Simulation summary

Pb3Zn3S2Te4 (P4mm) by PET-OMat-S (machine-learned potential) (remark: without LO-TO splitting) → ω_max(Γ) 251 cm⁻¹
C₆GeSi₅Sn₂ (R3m, No. 160) by GFN1-xTB (tight binding) → calculated energy band gap 0.00 eV